Calculated properties

## thermal ALD of Ru on Ru(10-15) from Ru(PhEt)(chd), then H2O, doses: 10 Pa for 2 s then 100 Pa for 10 s, with 5 s purges, PhEt: ethylbenzene, chd: 1,3-cyclohexadiene
a mean-field microkinetic model on r2SCAN+rVV10//rev-vdW-DF2 (worse than guessing on published processes) results
remark: this model missed its lab check; every site acts as a step edge in the model; the precursor already loosens a ligand as it lands; the model has no sink for the precursor's carbon, so any that stays limits growth; unlimited, CVD-like growth from an endless supply of gas, with solid C favoured
net Ru growth per cycle (300 °C): 1400 atoms/nm²
net Ru growth per cycle (400 °C): 3500 atoms/nm²